First-principles data

crystal  space group  system  theory  result
NaIBr2  P63/mmc  (11-20) facet, film thickness 9.2 Å  DFT (LDA)  IP 6.03 eV
MgTiPtPd  F-43m  neutral Pt vacancy, 32-atom cell  r2SCAN+rVV10+SOC  N(E) within ~0.4 eV of E_F 0.681 states/eV per atom